First-principles data

[PBEsol] MgHoSn in I4/mmm: mean atomic volume = 25.3 Å3/atom